Simulation summary

Within harmonic transition-state theory on r²SCAN+rVV10//rev-vdW-DF2, RuO4(a) → RuO3(a) + O(a) on the Ru(10-15) surface with a preadsorbed oxygen density of 8.9 atoms/nm² (periodic surface cell of 1.35 square nanometres) (remark: the same calculation in rev-vdW-DF2 missed its lab check on clean surfaces' barriers; the layer rearranges into a higher form than its reference, and a lower one may exist; the barrier may be too high, as the path starts above the reactants' lowest state; the search may have missed a lower arrangement of the layer; the saddle is mainly another motion than the bond's breaking; may be too fast, as any rise to the separated fragments isn't counted) is found to have a log10 of the forward rate constant in s⁻¹ at 200 °C of 5.2, a log10 of the forward rate constant in s⁻¹ at 300 °C of 6.6 and a log10 of the forward rate constant in s⁻¹ at 400 °C of 7.6.
the reaction Mo(N(CH3)2)4* + O* → Mo(CH3NCH2)(N(CH3)2)3* + OH* on Mo(111) was studied in harmonic transition-state theory on r²SCAN+rVV10//rev-vdW-DF2 (remark: the same calculation in rev-vdW-DF2 missed its lab check on barriers), where its log10 of the forward rate constant in s⁻¹ at 200 °C, per site at unit coverages equals 7.2, its log10 of the forward rate constant in s⁻¹ at 300 °C, per site at unit coverages equals 8.1, its log10 of the forward rate constant in s⁻¹ at 400 °C, per site at unit coverages equals 8.8 and its log10 of the site-normalized backward rate constant in s⁻¹ at unit coverages, 300 °C equals 3.2.
the reaction Ir(cyclo[CH2CHCHCHCHCH])(EtCp)* → Ir(EtCp)* + cyclo[CH2CHCHCHCHCH]* on Ir(111) was studied in harmonic transition-state theory on rev-vdW-DF2 (remark: this method missed its lab check on barriers), where its log10 of the forward rate constant in s⁻¹ at 200 °C equals 6.9, its log10 of the forward rate constant in s⁻¹ at 300 °C equals 7.9, its log10 of the forward rate constant in s⁻¹ at 400 °C equals 8.7 and its log10 of the site-normalized backward rate constant in s⁻¹ at unit coverages, 300 °C equals -1.1.
Within harmonic transition-state theory on optB88-vdW//rev-vdW-DF2, CF3C(O)CO(a) → CC(CF3)O(a) + O(a) on the Rh(211) facet (remark: the same calculation in rev-vdW-DF2 missed its lab check on barriers) is found to have a log10 of the forward rate constant in s⁻¹ at 200 °C of 5.1, a log10 of the forward rate constant in s⁻¹ at 300 °C of 6.4, a log10 of the forward rate constant in s⁻¹ at 400 °C of 7.4 and a log10 of the site-normalized backward rate constant in s⁻¹ at unit coverages, 300 °C of 2.3.